DFT results

Task: estimate the PBE result for tetragonal Ir2Si2Y in No. 139.
Answer: N(E) within ~0.2 eV of EF 0.341 states/eV per atom

Q: What does r2SCAN give for cubic InMg2Pd in No. 216?
A: The N(E) within ~0.2 eV of EF is 0.233 states/eV per atom and the Fermi-surface average of vF is 11.70 10⁵ m/s.